Compound, Space group, System, Theory, Result
C3H6MnN4O4, "Pca21, no. 29", "(110) surface plane, terminated by H over H3O", r2SCAN+rVV10, outer atoms move out from slab middle (H) -0.15 Å
Bi3AsTe3, P21/m, "(101) surface, ending in Bi over AsTe3", r2SCAN+rVV10, outer atoms move out from slab middle (Bi) -0.14 Å
C13H14Cl2N2Pb, P21/m, "(001) surface, ending in 2 H over 2 H and Cl", r2SCAN+rVV10, outer atoms move out from slab middle (H) 0.09 Å
Ga4Pt13Y6, "Im-3m, no. 229", "(211) surface plane, terminated by a half-occupied layer of Ga over Y", DFT (r2SCAN), outer atoms move out from slab middle (Ga) -0.15 Å
Rh3YC, "Pm-3m, no. 221", "(111) surface plane, terminated by a half-occupied layer of C over YRh3", DFT (r2SCAN), outer atoms move out from slab middle (C) -0.34 Å
Zn2Cu2Eu3P4, "P-3m1, no. 164", "(0001) surface plane, terminated by Zn over P", DFT (r2SCAN), outer atoms move out from slab middle (Zn) -0.21 Å
SnHgRb2Te4, "I-42m, no. 121", "(101) surface plane, terminated by a half-occupied layer of RbSn over Te", r2SCAN+rVV10, outer atoms move out from slab middle (Rb) 0.22 Å; outer atoms move out from slab middle (Sn) -0.98 Å
Ti5GeSb2, "I4/mcm, no. 140", "(101) surface plane, terminated by Ti over Sb", DFT (r2SCAN), outer atoms move out from slab middle (Ti) -0.36 Å
NaDySe2, R-3m, "(10-14) surface, ending in NaDySe2 over NaDySe2", r2SCAN+rVV10, outer atoms move out from slab middle (Se) 0.05 Å; outer atoms move out from slab middle (Dy) -0.19 Å; outer atoms move out from slab middle (Na) 0.02 Å
Ti3Hf2N4, "P-3m1, no. 164", "(10-10) surface plane, terminated by Hf (out of HfTiN) over TiN (out of HfTiN) and TiN2", DFT (r2SCAN), outer atoms move out from slab middle (Hf) -0.13 Å
Ba2Ta6O21Te2, "C2/m, no. 12", "(20-1) surface plane, terminated by a half-occupied layer of O over O", DFT (r2SCAN), outer atoms move out from slab middle (O) 0.29 Å
Al4GeO8, "C2/m, no. 12", "(20-1) surface plane, terminated by O over Al", DFT (r2SCAN), outer atoms move out from slab middle (O) 0.01 Å
BiTi2, "I4/mmm, no. 139", "(001) surface plane, terminated by Bi over Ti", DFT (r2SCAN), outer atoms move out from slab middle (Bi) 0.06 Å
LiEuSb, Pnma, "(100) surface, ending in half a plane of Eu over Li, Sb, Sb, Li, 2 Eu and Li", r2SCAN+rVV10, outer atoms move out from slab middle (Eu) -0.19 Å
Ir3Nb, "Pm-3m, no. 221", "(100) surface plane, terminated by a half-occupied layer of Ir over NbIr", DFT (r2SCAN), outer atoms move out from slab middle (Ir) -0.27 Å
LaGeS3, "P21/c, no. 14", "(10-2) surface plane, terminated by S over La", DFT (r2SCAN), outer atoms move out from slab middle (S) -0.02 Å